DFT results

Within r2SCAN meta-GGA, Ca2Cd2AsS2Cl (Imm2, No. 44) is found to have a density of 4.128 g/cm³, a mean distance to the nearest neighbour of 2.657 Å, a lattice constant a of 5.301 Å, a lattice constant b of 5.846 Å, a lattice constant c of 12.45 Å and a mean distance from the Cd site to its 6 nearest neighbours of 2.979 Å.
PbB2Se3S (C2, No. 5) was studied in CAM-B3LYP, where its calculated band gap equals 5.09 eV.
MgLaY (I4mm, No. 107) was studied in r2SCAN meta-GGA, where its lowest optical phonon at the zone centre (negative if imaginary) equals 47.95 cm⁻¹.
Within r²SCAN+D3(BJ), LiBSe2 (I-42d) (at 3 GPa) is found to have a volume of 16.7 Å³ per atom.